First-principles data

gas-phase reaction Nb(NH2)5 → Nb(NH2)4 + NH2 by PBE0-D3(BJ) → initial-state Nb-N bond length for the ligand that is lost 2.020 Å, sum of Wiberg-Mayer bond orders to the leaving ligand 0.97, compliance-based force constant of the bond that breaks 265 N/m, Q_Bader(L), L = leaving ligand, reactant geometry -0.53 e, electronic dissociation energy with fragments kept at their geometries in the reactant 376 kJ/mol
gas-phase reaction NbCl4(NEt2) → NbCl4 + NEt2 by PBE0-D3(BJ) → initial-state Nb-N bond length for the ligand that is lost 1.887 Å, sum of Wiberg-Mayer bond orders to the leaving ligand 1.28, compliance-based force constant of the bond that breaks 424 N/m, Q_Bader(L), L = leaving ligand, reactant geometry -0.21 e, electronic dissociation energy with fragments kept at their geometries in the reactant 403 kJ/mol